Computed values

| Crystal | Symmetry | Case | Method | Remark | d(vac–O) for the 2 O atoms closest to the vacancy [Å] | Distance of the 3rd closest oxygen atom from the vacancy center [Å] | Separation between the vacant lattice site and each of its 4th to 6th nearest oxygen atoms [Å] | Separation between the vacancy and its 7th closest O atom [Å] |
|---|---|---|---|---|---|---|---|---|
| monoclinic ZrO2 | P21/c | vacancy on Zr's site, charge -4 | HSE06 | a lower structure may have been missed; this charge state may not be the stable one | 2.18 | 2.35 | 2.43 | 2.46 |